{"formula": "Hf3N4Ti", "sg": "Pm-3m, no. 221", "xc": "SCAN", "DOS near EF (about ±0.2 eV) [states/eV per atom]": 0.375}
{"formula": "AlInO3", "sg": "R3m, no. 160", "case": "under uniaxial strain of +1.6% in the [0001] direction", "xc": "DFT-LDA", "energy relative to the unstrained structure [meV per atom]": 2.286, "axial stress under uniaxial loading (tensile positive) [GPa]": 4.311}
{"formula": "MoPb2", "sg": "P6_422, no. 181", "case": "under uniaxial strain of -0.75% in the [1-100] direction", "xc": "GGA-PBE", "energy relative to the unstrained structure [meV per atom]": 0.347, "axial stress under uniaxial loading (tensile positive) [GPa]": -0.669}
{"formula": "Ca6Cl6PSb", "sg": "P4/mmm, no. 123", "case": "constrained to the Ca6PAsCl6 lattice", "xc": "PET-OMAD-S (machine-learned potential)", "minimum optical phonon frequency ω_min at the Γ point (imaginary modes negative) [1/cm]": 52.88}
{"formula": "AlNi6Ru", "sg": "P4/mmm, no. 123", "case": "under uniaxial strain of +0.8% in the [110] direction", "xc": "SevenNet-0 (machine-learned potential)", "volume per atom [Å³ per atom]": 11}
{"formula": "HgMg3S2Se2", "sg": "Pmm2", "xc": "GGA-PBEsol", "Hill-averaged shear modulus GH [GPa]": 15.77, "aggregate Young's modulus Y (VRH) [GPa]": 43.06, "Poisson's ratio (Hill)": 0.365, "isotropic aggregate VP [km s⁻¹]": 4.244, "transverse elastic wave velocity in the polycrystal [km s⁻¹]": 1.956}
{"formula": "CoNi4Pd2Pt", "sg": "P4mm, no. 99", "xc": "r2SCAN meta-GGA", "ρ [g/cm3]": 11.71, "mean nearest-neighbor separation [Å]": 2.489, "unit-cell parameter a [Å]": 3.754, "unit cell dimension c [Å]": 7.062, "average nearest-neighbor distance at the 12-coordinate Co site [Å]": 2.562}
{"formula": "HgTe2Zn", "sg": "R3m, no. 160", "case": "(0001) in-plane biaxial strain of +2%", "xc": "GGA-PBE", "unit-cell parameter a [Å]": 4.615, "unit cell dimension c [Å]": 21.95, "ρ [g/cm3]": 6.413, "mean nearest-neighbor separation [Å]": 2.740, "shortest Te–neighbor distance in the first coordination shell [Å]": 2.667, "d_max from Te to its first coordination shell [Å]": 2.859}
{"formula": "HfO4Sn", "sg": "Cmmm, no. 65", "case": "+3% [010]/[001] shear strain", "xc": "GGA-PBEsol", "remark": "without LO-TO splitting", "ω_max(Γ) [1/cm]": 762}
{"formula": "HgCdS2", "sg": "P3m1", "xc": "Stillinger-Weber (force field)", "volume per atom [Å³ per atom]": 25}
{"formula": "Ca3Ga2O5Cl2", "sg": "I4/mmm", "xc": "r²SCAN+D3(BJ)", "hole effective mass (harmonic mean over directions) [m_0]": 1.428}
{"formula": "monoclinic InSe", "sg": "C2/m", "xc": "DFT-LDA", "minimum optical phonon frequency ω_min at the Γ point (imaginary modes negative) [1/cm]": 48.59}
{"formula": "Se5Te", "sg": "C2, no. 5", "xc": "DFT-LDA", "remark": "doubtful: the gap is so narrow that the bands may be inverted", "electron band mass [m_0]": 0.06}
{"formula": "Zn4GeSiO8", "sg": "I-4", "case": "+1.5% uniaxial strain along [001], other dimensions held", "xc": "HSE06@PBE", "calculated min. direct gap [eV]": 4.274}
{"formula": "NiMoAl10", "sg": "P312", "case": "-1% biaxial strain in the (0001) plane", "xc": "GGA-PBE", "unit-cell parameter a [Å]": 4.827, "unit cell dimension c [Å]": 9.018, "ρ [g/cm3]": 3.873, "mean nearest-neighbor separation [Å]": 2.755, "shortest Ni–neighbor distance in the first coordination shell [Å]": 2.743, "d_max from Ni to its first coordination shell [Å]": 2.787}
{"formula": "La2CoSnO6", "sg": "Fm-3m", "case": "at 10 GPa", "xc": "HSE06 hybrid DFT", "magnetization M [μ_B/atom]": 0.1}
{"formula": "LaYTa2O8", "sg": "C2", "xc": "MACE-MPA-0+D3(BJ) (machine-learned potential)", "volume per atom [Å³ per atom]": 13}
{"formula": "Al2As3Ga", "sg": "P3m1, no. 156", "case": "constrained to the GaAl2P3 lattice", "xc": "GGA-PBEsol", "calculated min. direct gap [eV]": 1.580}
{"formula": "Ag4In6Rb", "sg": "P-6m2, no. 187", "case": "at 4 GPa", "xc": "WC", "DOS near EF (about ±0.4 eV) [states/eV per atom]": 0.309}
{"formula": "nickeline (NiAs)", "sg": "P63/mmc", "case": "started as P63/mmc", "xc": "revPBE", "DOS near EF (about ±0.2 eV) [states/eV per atom]": 0.651}
{"formula": "Al6PdZn", "sg": "Pmmm, no. 47", "xc": "GGA-PBE", "volume per atom [Å³ per atom]": 16}
{"formula": "N2NbTa", "sg": "Pmmn, no. 59", "xc": "PET-MAD-S 1.6 (machine-learned potential)", "ΔEf [eV atom⁻¹]": -1.1}
{"formula": "AgAuNi4Sn4", "sg": "Pm", "xc": "DFT-LDA", "shortest Ni–neighbor distance in the first coordination shell [Å]": 2.462, "d_max from Ni to its first coordination shell [Å]": 2.779}
{"formula": "β-PbO2", "sg": "P42/mnm", "observed": "bulk modulus = 170 GPa", "xc": "GGA-PBE", "B0 [GPa]": 112}